formula, system, functional, remark, initial-state Ga 1s binding-energy shift (relative to its element's mean in the defect-free film) [eV], initial-state Ga 1s binding-energy shift (relative to the same atom without the defect) [eV]
low-density a-InGaZnO4 model with ρ = 5.24 g·cm⁻³, "Ga atom (bonded to 4 O; 3.06 Å from the defect) at interstitial H (charge -1; as H on metal; nearest metals In at 1.9 Å, In at 2.1 Å, Ga at 3.1 Å, Zn at 3.3 Å and Zn at 3.5 Å)", DFT-r2SCAN, "not checked against measurements; a learned potential made the glass; usually not the lowest form at this charge; without the cell's charged background, about 0.2 eV higher per unit of positive charge; with the core hole its sign may differ", 0.25, 0.02